Simulation summary

- bare (111)-oriented rhodium surface, surface Rh atom (bonded to 9 Rh, and to O of the adsorbate; 0.1 Å above the adsorbate-free surface's top heavy atom; one of 2 alike) beside the adsorbed product of the step MoO2Cl2 → MoO2Cl* + Cl*, 1.01 nm⁻² coverage: r2SCAN ΔSCF on r2SCAN+rVV10 geometries (remark: its lab check passed, but had no case like this; the product may have lower forms) Fermi-referenced Rh 3d5/2 XPS binding energy calibrated to a single measured peak 307.08 eV, Rh 3d5/2 binding energy shift relative to the substrate peak -0.14 eV, initial-state part of BE(Rh 3d5/2) − BE(substrate Rh 3d5/2) -0.21 eV, screening component of the substrate-referenced rhodium 3d5/2 binding-energy shift 0.07 eV